First-principles data

r2SCAN+rVV10 gives a Si atom (in C3H9OSi; bonded to O and 2 C, and to O of the surface) of the adsorbed product of the step O-SiMe3* + H2O2 → O-SiMe2(OMe)* + H2O (earlier: SiMe3(NMe2) binds at O-H and loses NMe2 as HNMe2) on (101) surface of α-cristobalite SiO2 with a single-silanol density of 4.9 nm⁻² (adsorption density 0.61 nm⁻²) (remark: the product may have lower forms) a d_Si-O of 1.66 Å, a d_Si-C of 1.85 Å, a Si–O bond length to the surface of 1.63 Å and a vertical offset Δz from the highest non-H atom of the pre-adsorption surface of 1.3 Å.